Calculated properties

2H-MoTe2 (space group P63/mmc) with As replacing 2.08% of the Te atoms (5.4×10²⁰ cm⁻³), ordered uncharged dopants in a bulk layered crystal, r2SCAN+rVV10-optimized lattice of the undoped material, spin-orbit effects ignored by r2SCAN on r2SCAN+rVV10 geometries (remark: not checked against measurements) → number of free holes per dopant atom 1
gas-phase dissociative electron attachment e⁻ + TaMeCl3 → TaMeCl2⁻ + Cl by ωB97M-V//ωB97X-D3(BJ) (remark: not checked against measurements; a ground state's spin is unsure) → Eth (thermochemical, 0 K) 3.50 eV
gas-phase reaction GeH3(SiH3) → GeH2 + SiH4 by transition-state theory on PBE0-D3(BJ) (remark: not checked against measurements; the saddle lies below the separated products) → log10 of the high-pressure-limit unimolecular rate constant k∞ in s⁻¹ at 200 °C -2.8, log10 of the high-pressure-limit unimolecular rate constant k∞ in s⁻¹ at 300 °C 0.1, log10 of the high-pressure-limit unimolecular rate constant k∞ in s⁻¹ at 400 °C 2.1
clean (110) facet of W, reaction HfCp(NMe2)3 → C11H22HfN3* + H* (by C-H scission; HfCp(NMe2)3 = (cyclopentadienyl)tris(dimethylamido)hafnium) at a full inhibitor layer of iodoethane (bound by EtI → C2H4* + I* + ½ H2; 2.7 per nm²), less one molecule per cell,, surface cell area 1.48 nm² by rev-vdW-DF2//r2SCAN+rVV10 (remark: not checked against measurements; the inhibitors move aside, over an unknown barrier; the reference layer relaxed to a lower form) → E(adsorbed products) − E(separated reactants) -1.62 eV
2H-WSe2 (space group P63/mmc), Cl on Se's site next to a vacancy of Se, 2H polytype, at the measured lattice, charge +1, atom: W with 1 Cl at 2.43 Å and 4 Se at 2.52 to 2.53 Å, 2.4 Å from the defect by PBEsol ΔSCF on r2SCAN geometries (remark: such values missed their lab check, which had only other elements) → W 4f BE shift vs. pristine crystal 0.62 eV
the gas-phase dissociative electron attachment e⁻ + Bi(SiH3)3 → Bi(SiH3)2 + SiH3⁻ by PBE0-D3(BJ)//ωB97X-D3(BJ) (remark: not checked against measurements) → Eth (thermochemical, 0 K) 0.98 eV
parallel bilayer of ZrSe2 sliding from AbC AbC to AbC BcA stacking, site order: bottom to top, uppercase = anion by r2SCAN+rVV10 (remark: not checked against measurements) → interlayer binding energy (in AbC AbC stacking) 17.78 meV/Å², sliding barrier (out of AbC AbC stacking) 31.68 meV per unit cell, sliding barrier per area (out of AbC AbC stacking) 2.544 meV/Å², sliding barrier (out of AbC BcA stacking) 3.50 meV per unit cell, peak interlayer shear stress (out of AbC AbC stacking) 464 MPa
zincblende gallium(III) arsenide, point defect Ni(i) by DFT-HSE06 (remark: a lower state may be missing; this method missed its lab check on levels) → zero-phonon line for electron capture in charge state +1 0.74 eV, E_rel (e⁻ capture at q = +1) 0.19 eV, average phonon energy for electron capture in charge state +1 24 meV, S (Huang–Rhys, lower bound) for e⁻ capture at q = +1 7.8, configuration-coordinate crossing-point barrier for electron capture by the +1 charge state 0.40 eV, PL peak position for radiative electron capture by the +1 charge state 0.55 eV
a-InGaZnO4 at a low density of 5.53 g/cm³, H atom (neighbours Zn at 1.79 Å (which has 4 O), Zn at 1.82 Å (4 O); nearest O at 2.42 and 2.57 Å) with the most spin in its sphere at interstitial H (charge 0; as H on metal; nearest metals Zn at 1.8 Å, Zn at 1.8 Å, Zn at 3.4 Å, Zn at 3.4 Å and Ga at 3.5 Å) by LAK on r2SCAN geometries (remark: a learned potential made the glass; this form is never the stable one in HSE06) → s-channel spin population in the atom's projector augmented-wave sphere 0.233 electrons
neutral Mg atom interacting with a neutral Cu atom in vacuum, lowest potential curve found, separated-atom asymptote set to zero by scalar-relativistic CCSD(T) (remark: not checked against measurements) → interaction potential at an internuclear distance of 0.15 Å 11622.5 eV, interaction potential at an internuclear distance of 0.2 Å 6661.9 eV, interaction potential at an internuclear distance of 0.25 Å 4255.8 eV, interaction potential at an internuclear distance of 0.3 Å 2784.9 eV, interaction potential at an internuclear distance of 0.35 Å 1876.4 eV, interaction potential at an internuclear distance of 0.4 Å 1308.6 eV
freestanding (011)-oriented HfO2 thin film 8 cation layers thick, cut from the ferroelectric orthorhombic Pca2_1 phase, polar c axis, 1 O replaced by N on the positive surface and 1 by F on the negative surface per 37 Å² cell by HSE06 on r2SCAN+rVV10 geometries (remark: this method missed its lab check; the k-mesh can miss a band edge) → ionisation potential from the bulk valence band maximum at the positively polarised face 7.17 eV, depth of the bulk valence band maximum below the vacuum level of the negative polar face 7.32 eV
neutral Sr atom interacting with a neutral Pb atom in vacuum, lowest potential curve found, separated-atom asymptote set to zero by scalar-relativistic ωB97M-V (remark: not checked against measurements; lacks spin-orbit coupling, which matters here) → interaction potential at an internuclear distance of 1.8 Å 14.69 eV, interaction potential at an internuclear distance of 2 Å 7.333 eV, interaction potential at an internuclear distance of 2.2 Å 3.729 eV, interaction potential at an internuclear distance of 2.4 Å 1.586 eV, interaction potential at an internuclear distance of 2.6 Å 0.170 eV, interaction potential at an internuclear distance of 2.8 Å -0.553 eV
Sr-substituted polar orthorhombic HfO2 with Sr on 3.12% of cation sites and 1.56% of the O sites vacant to compensate it, epitaxially strained to the (111) plane of the polar phase at +3% biaxial strain, in its own lowest-energy orientation, single Hf31SrO63 SQS by DFT (LDA) (remark: not checked against measurements) → shortest edge length of the pseudo-cubic unit cell 5.047 Å, intermediate pseudocubic lattice parameter 5.068 Å, long-axis lattice parameter of the pseudocubic cell 5.253 Å
single Nb atom on free-standing monolayer 1H-TaS2 with one S of the top layer substituted by O, as-landed position, atom supplied from below by rev-vdW-DF2 → Bader effective charge of Nb, positive for electron loss 1.16 e, m_Hirshfeld(Nb) 0.00 μB, total magnetic moment 0 μB, shortest Nb-S distance 2.29 Å, shortest Nb-Ta distance 2.96 Å
hfac* + H2O* → Hhfac* + OH* on Ir(211), Hhfac: hexafluoroacetylacetone (enol), hfac: hexafluoroacetylacetonate by harmonic transition-state theory on optB88-vdW//rev-vdW-DF2 (remark: the same calculation in rev-vdW-DF2 missed its lab check on barriers) → lg(kf/s⁻¹) at 200 °C, site-normalised, unit coverages 10.0, lg(kf/s⁻¹) at 300 °C, site-normalised, unit coverages 10.1, lg(kf/s⁻¹) at 400 °C, site-normalised, unit coverages 10.2, log₁₀(k_−1/s⁻¹), reverse step, per site with θ = 1 for each reacting adsorbate, T = 300 °C 9.2
ligand-exchange pathway from TaBr5 + SiH2Cl2 to TaHBr4 + SiHBrCl2 in the gas phase by ωB97M-V//ωB97X-D3(BJ) → Eckart tunneling correction factor for the highest transition state at 100 °C 1, Eckart tunneling correction factor for the highest transition state at 200 °C 1, Eckart tunneling correction factor for the highest transition state at 300 °C 1, Eckart tunneling correction factor for the highest transition state at 400 °C 1
Si2N2O (space group Cmc21), vacancy of Si, charge -3, spin 1/2, about C1 symmetry, nucleus: N with 2 Si at 1.65 to 1.67 Å, with the most spin by r2SCAN on HSE06 geometries → quadrupolar coupling constant CQ for nitrogen-14 4.22 MHz, net unpaired spin inside the atomic Voronoi polyhedron 0.657 electrons
the gas-phase silylation AlCl3 + SiH2Cl2 → Al(SiHCl2)Cl2 + HCl by PW6B95-D3(BJ)//ωB97X-D3(BJ) (remark: not checked against measurements) → molar reaction enthalpy ΔrH at T = 298 K 144.0 kJ mol⁻¹
amorphous Al2O3 with 7.2 OH/nm², reaction Mo(CO)6 → Mo(CO)5* + CO at a full inhibitor layer of benzotriazole (bound by benzotriazole + OH* → C6H4N3* + H2O; 3.6 per nm²), surface cell area 1.11 nm² by rev-vdW-DF2//r2SCAN+rVV10 (remark: not checked against measurements; from a constrained structure, not a true saddle; one patch of a glass that a learned potential made; the slab has a lower form) → apparent activation energy relative to the separated reactants 5.55 eV, activation energy from the adsorbed state 6.03 eV
one Fe atom on a free-standing graphene monolayer with a divacancy and 4 substitutional O at its rim by HSE06+rVV10 on r2SCAN+rVV10 geometries (remark: the same calculation in r2SCAN+rVV10 missed its lab check; a lower state that displaces an atom of the sheet isn't counted) → binding energy at the most stable site, relative to the free atom (positive = bound) 1.34 eV, energy change from an adatom on the pristine sheet to the most stable site -1.20 eV
TiN (space group Fm-3m), He trapped at a vacancy of N, He next to 3 Ti and 3 N by DFT-r2SCAN (remark: rough, from a coarse k-mesh) → trace of the relaxation volume tensor 4.2 Å3
HfO2/SiO2 dielectric stack on the (001) surface of Si0.75Ge0.25 constrained in plane to the Si lattice constant, Si atom (bonded to 3 O at 1.61 to 1.66 Å and 1 Si at 2.52 Å; 1.2 Å from the defect's centre; 2.4 Å into the amorphous SiO2 from the Si0.75Ge0.25/SiO2 interface at the channel's upper face) at an O vacancy (charge 0; 2.2 Å into the amorphous SiO2 from the Si0.75Ge0.25/SiO2 interface at the channel's upper face) in a stack by PBEsol ΔSCF on HSE06 geometries (remark: atoms' shifts narrowly missed their lab check; one small model of the interface; the alloy is an ordered stand-in; the frozen core made Si's shifts 12% too large in test molecules) → Si 2p core-level shift relative to the same atom in the defect-free structure -0.72 eV, Si 2p core-level shift in the initial-state approximation, with respect to the same atom in the absence of the defect -0.13 eV, Si 2p chemical shift due to final-state effects, relative to the same atom in the defect-free system -0.59 eV
HI* + O* → OH* + I* on TaSi2 (10-12), Si-terminated surface by r2SCAN+rVV10//rev-vdW-DF2 (remark: not checked against measurements; the surface itself rearranges) → ΔEr (each adsorbed species calculated separately) -1.15 eV
dissociative attachment of a free electron to OF2 (gas phase, products OF⁻ and F) by CCSD(T)//ωB97X-D3(BJ) (remark: not checked against measurements) → Eth (thermochemical, 0 K) -0.62 eV